First-principles data

| Formula | Symmetry | Functional | Remark | Longitudinal wave velocity of the polycrystalline aggregate [km s⁻¹] | Polycrystalline shear wave velocity [km s⁻¹] | θ_D from the mean sound velocity [K] |
|---|---|---|---|---|---|---|
| Ni2Ir4GaAl | P4/mmm | PBEsol | - | 4.855 | 2.302 | 328.1 |
| CoCu7 | Fm-3m | EAM (force field) | not the ground state | 4.784 | 2.411 | 354.2 |